| Formula | Space group | Functional | Density of states within about 0.4 eV of the Fermi level [states/eV per atom] | Energy of mixing from Ta and Hf in the Im-3m structure [meV/atom] |
|---|---|---|---|---|
| TaHf | No. 221 | MS0 | 1.595 | 109.2 |